Crystal & Space group & System & Functional & Remark & Result \\
\hline
HfAg₂SO₆ & #225 & at 10 GPa & HLE17 & - & hole effective mass (harmonic mean over directions) 2.335 m0 \\
Ba3As2Sb & P-62m & - & DFT-r2SCAN & - & hole effective mass (harmonic mean over directions) 0.692 m0; Voigt–Reuss–Hill shear modulus 15.83 GPa; Young's modulus E in the Hill approximation 41.02 GPa; elastic modulus C11 55.17 GPa; elastic modulus C12 28.36 GPa \\
CaSrS₂O₈ & #148 & +0.8% uniaxial strain along [0001] & WC & - & hole effective mass (harmonic mean over directions) 2.715 m0 \\
Cs2LiNF6 & Fm-3m & at 6 GPa & WC & doubtful & hole effective mass (harmonic mean over directions) 2.704 m0 \\
Sr2ScAgO6 & Fm-3m & - & DFT (LDA) & doubtful & hole effective mass (harmonic mean over directions) 1.240 m0 \\
C₁₂H₁₀Cl₂ZnN₂O₄ & #2 & - & rVV10 & doubtful & hole effective mass (harmonic mean over directions) 1.560 m0 \\
Zn₆CdS₇ & #160 & - & BEEF-vdW & - & hole effective mass (harmonic mean over directions) 0.625 m0 \\
C₁₀H₁₀Br₄N₂Pt & #12 & +3% shear strain between [001] and [010] & r2SCAN+D3(BJ) & doubtful & hole effective mass (harmonic mean over directions) 3.222 m0 \\
NaBrF & #139 & - & DFT-PBEsol & - & hole effective mass (harmonic mean over directions) 1.153 m0 \\
C₁₀H₈Br₂Cl₂N₂Pd & #2 & at 2 GPa & TASK & doubtful & hole effective mass (harmonic mean over directions) 3.950 m0 \\
Cs₃Cl₂Br & #187 & +0.8% uniaxial strain along [0001] & DFT (LDA) & doubtful & hole effective mass (harmonic mean over directions) 3.400 m0 \\
Pb₂TiCaO₆ & #99 & on the lattice of BaTiPb2O6 & DFT-PBEsol & - & hole effective mass (harmonic mean over directions) 0.804 m0 \\